First-principles data

According to PBEsol, rhombohedral intermetallic PtRh [#166] has a D(E) averaged from about 0.2 eV below to about 0.2 eV above E$_{F}$ of 1.694 states/eV per atom, an average band velocity magnitude at E$_{F}$ of 4.342 10⁵ m/s, a direction-averaged Drude plasma frequency of 8.802 eV, a ħω_p,ab of 8.594 eV, a Drude ħω_p (c-axis component) of 9.205 eV and a direction-averaged resistivity scaling figure of merit (ρ$_{0λ}$) of 3.473 10⁻¹⁶ Ω m².

According to HSE06, trigonal Ti$_{2}$MoVN$_{4}$ (titanium molybdenum vanadium nitride) [#156] has a D(E) averaged from about 0.2 eV below to about 0.2 eV above E$_{F}$ of 0.225 states/eV per atom, a spin polarisation near the Fermi level of 7.66 % and a maximum local spin moment of 1.584 Bohr magnetons.

According to PBEsol, hexagonal intermetallic Zr$_{2}$AgAuZn$_{2}$ [#187] (at 5 gigapascals) has a D(E) averaged from about 0.2 eV below to about 0.2 eV above E$_{F}$ of 0.501 states/eV per atom.

At the PBEsol level, orthorhombic intermetallic MnCoNi$_{4}$ [#25] (at 10 gigapascals) shows a D(E) averaged from about 0.2 eV below to about 0.2 eV above E$_{F}$ of 1.429 states/eV per atom, a spin polarisation near the Fermi level of -4.83 % and a maximum local spin moment of 1.630 Bohr magnetons.